Simulation summary

Pd4Se [P-421c, #114]; LDA; density of states N(E) averaged over approximately E_F ± 0.2 eV: 0.458 states/eV per atom